The band of the twist of CH2 bonded to C and Si (mixed with the rock of CH3 bonded to C; the higher in wavenumber of 2 such; one mode per cell) at the reacting site after the step O-H* + O-Si(nPr)Cl2* → (O)2Si(nPr)Cl* + HCl (earlier: Si(nPr)Cl3 binds at O-H and loses Cl as HCl) on amorphous SiO2 with 4.1 OH/nm² (A_cell = 1.5 nm²) was studied in r2SCAN+rVV10 (remark: such values missed their lab check in r2SCAN+rVV10; one small patch, and a learned potential made the glass; the product may have lower forms), where its harm. freq. equals 1239 cm⁻¹ and its harmonic frequency of the deuterated isotopologue (D replacing H) equals 1006 cm⁻¹.